Computed values

When the (22-1) surface of monoclinic Zn3TeSe2 [#9] is calculated with r2SCAN meta-GGA, the specific surface energy is 0.50 J m⁻². We ran r2SCAN meta-GGA on the (110) surface of TiW4 [C2/m] and found that its specific surface energy is 3.47 J m⁻². When the (010) surface of BiGaO3 [Pcca] is calculated with r2SCAN meta-GGA, the specific surface energy is 0.59 J m⁻². We ran r2SCAN meta-GGA on the (312) surface of Cu2CdIn2Se5 [Cm] and found that its specific surface energy is 0.41 J m⁻². We ran r2SCAN+rVV10 on the (20-21) surface of Zn2GaO2N [P63mc] (remark: may be polar) and found that its specific surface energy is 1.80 J m⁻². When the (201) surface of tetragonal Ti8W7 [#136] is calculated with r2SCAN meta-GGA, the specific surface energy is 2.65 J m⁻². We ran r2SCAN meta-GGA on the (111) surface of Ca6TiO8 [Fm-3m] and found that its specific surface energy is 1.62 J m⁻². When the (010) surface of orthorhombic Cu2SnTe3 [#44] is calculated with r2SCAN+rVV10, the specific surface energy is 0.44 J m⁻².